CaIr₂As₂ (I4/mmm) by GGA-PBEsol -> lowest zone-center optical phonon frequency (negative if imaginary) 91.24 cm-1
ordered Sn₀.₂₅Ge₀.₂₅Si₀.₅O₂ (Pm), (001) plane strained biaxially by -1.5% by HSE06@PBE -> calculated direct gap Eg,dir 4.441 eV
WMo3Te8 (Pmm2) by rev-vdW-DF2 (remark: doubtful) -> directional harmonic mean hole mass ⟨1/mh*⟩⁻¹ 1.515 m0
Mg₆CdFeO₈ (P4/mmm), (001) plane strained biaxially by +1% by PET-OMat-S (machine-learned potential) -> mean atomic volume 10.6 Å^3/atom
Sn2Ge2SSe3 (Pm), +1.6% biaxial strain in the (001) plane by rev-vdW-DF2 (remark: doubtful: the k-points may have missed a band edge, or a crossing of bands) -> average electron effective mass 0.26 m0
ZrVN₂ (P-3m1) by SevenNet-l3i5 (machine-learned potential) (remark: without LO-TO splitting) -> highest phonon wavenumber at q = 0 (without LO–TO splitting) 544 cm-1
SbAlP₂ (R3m) by GGA-PBE -> E_form -0.09 eV/atom
ordered Nb₀.₅Ta₀.₅ (P4/mmm) by AM05 -> density of states within about 0.2 eV of the Fermi energy 1.151 states/eV per atom
Ti₂NF₂Cl (Pmmm), -3% strain along the [010] axis, no transverse cell relaxation by GGA-PBEsol -> density of states within about 0.2 eV of the Fermi energy 0.444 states/eV per atom, uniaxial stress (+ tensile, − compressive) -13.40 GPa
In2Ga2P3As (Pmm2), -2% uniaxial strain along [100] by GGA-PBEsol -> cell parameter a 3.939 Å, lattice parameter b 8.072 Å, unit-cell parameter c 5.796 Å, mass per unit volume 4.838 g/cm^3, mean nearest-neighbour (NN) spacing 2.421 Å, minimum first-shell coordination distance d_min of Ga 2.372 Å
gallium arsenide (GaAs), +2% biaxial (001) strain at constant perpendicular cell length by rev-vdW-DF2 -> calculated Eg 0.00 eV; vs experiment: unstrained GaAs (zincblende, F-43m): band gap 1.4 eV
Ba2FeNbO6 (P4/mmm), P4/mmm order with 33% unlike pairs by WC (remark: not the ground state) -> net magnetic moment μ 0.43 μB/atom
Sn5ZnO6 (Pmm2), +2% uniaxial strain along [010], other dimensions held by GLLB-SC -> calculated direct gap Eg,dir 1.992 eV
AlPN₂ (Pmma) by rev-vdW-DF2 -> density of states within about 0.2 eV of the Fermi energy 0.254 states/eV per atom
AuGa₃ (Pm-3n) by optB88-vdW -> mean atomic volume 19.6 Å^3/atom
Pd₂RuPtSi₈ (Pmm2), with the lattice vectors of Co₂RuPtSi₈ by GGA-PBEsol -> density of states within about 0.4 eV of the Fermi energy 0.186 states/eV per atom